{"compound": "amorphous MoO3 with 4.1 OH per nm² (a model of molybdenum's native oxide)", "system": "reaction O-H* + HfCl4 → O-HfCl3* + HCl, 1.46 nm² cell", "method": "r2SCAN+rVV10", "remark": "one patch of a glass that a learned potential made", "Bader charge of the reacting H atom at the transition state [e]": 0.48, "Bader charge of the reacting Hf atom at the transition state [e]": 2.54, "Bader charge of the reacting Cl atom at the transition state [e]": -0.47}
{"compound": "amorphous TiO₂ with 4.1 OH/nm²", "system": "reaction O-H* + Ru(tmm)(CO)3 → O-Ru(CO)3(tmm·H)* (Ru(tmm)(CO)3 = tricarbonyl(trimethylenemethane)ruthenium) at a full inhibitor layer of aniline (bound by aniline + OH* → C6H6N* + H2O; 2.7 per nm²), lateral cell area: 1.46 nm²", "method": "r2SCAN+rVV10", "remark": "an unconfirmed saddle; one patch of a glass that a learned potential made", "Bader charge of the reacting H atom at the transition state [e]": 0.53, "Bader charge of the reacting Ru atom at the transition state [e]": 1.03, "Bader charge of the reacting C atom at the transition state [e]": -0.19}